Cu2PF [P-1], no spin by r2SCAN+rVV10 => enthalpy of formation -0.84 eV/atom
barium hafnium telluride BaHfTe2 [Cmcm] by DFT-r2SCAN => crystal density 6.67 g/cm^3, formation energy ΔEcp relative to the most competing phases 75 meV per atom, cohesive energy (E_coh) 4.63 eV/atom, density of states at the Fermi energy 0.23 per eV per atom
V-Ga-Sn compound V2GaSn [Cmmm] by DFT-r2SCAN => net magnetization 0.00 μB per atom
CaTiF6 [Fm-3m] by DFT-r2SCAN => modulus of rigidity 26 GPa, modulus of elasticity in tension 68 GPa